At the r2SCAN level, platinum silicide (Pt12Si5) in No. 87 shows a reflectivity (450 nm) of 47 %, a reflectivity (550 nm) of 53 %, a reflectivity (633 nm) of 56 % and a reflectivity (650 nm) of 56 %.
According to r2SCAN+rVV10, ordered Sn3AsTe1.5S0.5 in No. 12 has a reflectivity (450 nm) of 70 %, a reflectivity (550 nm) of 73 %, a reflectivity (633 nm) of 73 % and a reflectivity (650 nm) of 72 %.
According to r2SCAN, yttrium rhodium iridium boride (Y2RhIr4B4) in No. 69 has a reflectivity (450 nm) of 47 %, a reflectivity (550 nm) of 51 %, a reflectivity (633 nm) of 50 % and a reflectivity (650 nm) of 50 %.
According to r2SCAN, lanthanum cobalt ruthenium phosphide (LaCoRuP2) in No. 119 has a reflectivity (450 nm) of 46 %, a reflectivity (550 nm) of 49 %, a reflectivity (633 nm) of 50 % and a reflectivity (650 nm) of 51 %.
According to r2SCAN, the Sc-Pd-Cu compound Sc2Pd3Cu2 in No. 12 has a reflectivity (450 nm) of 46 %, a reflectivity (550 nm) of 47 %, a reflectivity (633 nm) of 49 % and a reflectivity (650 nm) of 50 %.
According to r2SCAN, the Y-Zr-Co compound YZr2Co2 in No. 139 has a reflectivity (450 nm) of 55 %, a reflectivity (550 nm) of 55 %, a reflectivity (633 nm) of 51 % and a reflectivity (650 nm) of 51 %.
At the r2SCAN level, the Mg-In-Sn compound Mg3In12Sn in No. 123 shows a reflectivity (450 nm) of 90 %, a reflectivity (550 nm) of 91 %, a reflectivity (633 nm) of 91 % and a reflectivity (650 nm) of 91 %.
At the r2SCAN level, the Pd-Au-Zn-In compound PdAuZnIn in No. 216 shows a reflectivity (450 nm) of 48 %, a reflectivity (550 nm) of 44 %, a reflectivity (633 nm) of 62 % and a reflectivity (650 nm) of 76 %.